## the reaction AlH(CH3)F* → AlH(CH3)* + F* on Al-terminated RuAl(100)
rev-vdW-DF2 results
stretched Al-F bond length in the TS geometry (bond breaking): 3.26 Å
magnitude of the TS imaginary frequency with the slab atoms held fixed: 96 cm^-1
q_ads(TS), net Bader charge: -0.63 e
ZPE correction to the forward barrier: -0.04 eV

## *Al(CH3)F → *Al(CH3) + *F over Mo(111)
rev-vdW-DF2 results
stretched Al-F bond length in the TS geometry (bond breaking): 3.84 Å
magnitude of the TS imaginary frequency with the slab atoms held fixed: 88 cm^-1
q_ads(TS), net Bader charge: -0.41 e
ZPE correction to the forward barrier: -0.03 eV

## AlF2* → AlF* + F* on Al/Rh-terminated RhAl(110)
rev-vdW-DF2 results
stretched Al-F bond length in the TS geometry (bond breaking): 2.54 Å
magnitude of the TS imaginary frequency with the slab atoms held fixed: 134 cm^-1
q_ads(TS), net Bader charge: 0.03 e
ZPE correction to the forward barrier: -0.02 eV

## loss of F from Al(CH3CH(CH2)CH3)F* to form Al(CH3CH(CH2)CH3)* and F* on the mixed Al/Co termination of CoAl(110)
rev-vdW-DF2 results
stretched Al-F bond length in the TS geometry (bond breaking): 2.72 Å
magnitude of the TS imaginary frequency with the slab atoms held fixed: 119 cm^-1
q_ads(TS), net Bader charge: 0.08 e
ZPE correction to the forward barrier: -0.01 eV

## *AlHF → *AlH + *F over Ru(0001)
rev-vdW-DF2 results
stretched Al-F bond length in the TS geometry (bond breaking): 2.68 Å
magnitude of the TS imaginary frequency with the slab atoms held fixed: 149 cm^-1
q_ads(TS), net Bader charge: 0.42 e
ZPE correction to the forward barrier: -0.04 eV

## the reaction AlFI* → AlI* + F* on Al/Ni-terminated NiAl(110)
rev-vdW-DF2 results
stretched Al-F bond length in the TS geometry (bond breaking): 2.73 Å
magnitude of the TS imaginary frequency with the slab atoms held fixed: 79 cm^-1
q_ads(TS), net Bader charge: -0.14 e
ZPE correction to the forward barrier: -0.02 eV

## dissociation of adsorbed AlHF into AlH* and F* on Al-terminated Al3Ta(110)
rev-vdW-DF2 results
stretched Al-F bond length in the TS geometry (bond breaking): 2.50 Å
magnitude of the TS imaginary frequency with the slab atoms held fixed: 116 cm^-1
q_ads(TS), net Bader charge: -0.64 e
ZPE correction to the forward barrier: -0.03 eV

## the reaction AlH2F* → AlH2* + F* on Al/Ir-terminated IrAl(110)
rev-vdW-DF2 results
remark: the saddle has no imaginary mode on a rigid slab
stretched Al-F bond length in the TS geometry (bond breaking): 3.26 Å
q_ads(TS), net Bader charge: 0.16 e
ZPE correction to the forward barrier: -0.02 eV

## *AlF3 → *AlF2 + *F over W(110)
rev-vdW-DF2 results
stretched Al-F bond length in the TS geometry (bond breaking): 3.28 Å
magnitude of the TS imaginary frequency with the slab atoms held fixed: 21 cm^-1
q_ads(TS), net Bader charge: -0.52 e
ZPE correction to the forward barrier: -0.02 eV

## Al–F scission (Al(N(CH3)2)F2* → Al(N(CH3)2)F* + F*) on the Al termination of γ-TiAl(110)
rev-vdW-DF2 results
stretched Al-F bond length in the TS geometry (bond breaking): 3.23 Å
magnitude of the TS imaginary frequency with the slab atoms held fixed: 113 cm^-1
q_ads(TS), net Bader charge: -1.51 e
ZPE correction to the forward barrier: -0.03 eV

## the reaction AlHF* → AlH* + F* on Rh(111)
rev-vdW-DF2 results
stretched Al-F bond length in the TS geometry (bond breaking): 2.73 Å
magnitude of the TS imaginary frequency with the slab atoms held fixed: 142 cm^-1
q_ads(TS), net Bader charge: 0.63 e
ZPE correction to the forward barrier: -0.03 eV

## surface reaction Al(CH3CH(CH2)CH3)F(ads) → Al(CH3CH(CH2)CH3)(ads) + F(ads) on Al3Ti(110) with Al termination
rev-vdW-DF2 results
stretched Al-F bond length in the TS geometry (bond breaking): 2.72 Å
magnitude of the TS imaginary frequency with the slab atoms held fixed: 84 cm^-1
q_ads(TS), net Bader charge: -0.98 e
ZPE correction to the forward barrier: -0.01 eV